Simulation summary

LDA on r2SCAN+rVV10 geometries run on substrate-free TiO2 film (tetragonal rutile, P42/mnm) with (110) orientation and 6 layers of cations, 2×1 cell, bare faces, 2 dysprosium in place of titanium and 1 oxygen vacancy per 38 Å² cell, dopants in the middle layers (remark: not checked against measurements) finished: solution energy (taking up bixbyite Dy2O3 and giving off rutile TiO2) = 0.772 eV per Dy, magnitude of the doping-induced change in the vacuum-level step = 0.70 eV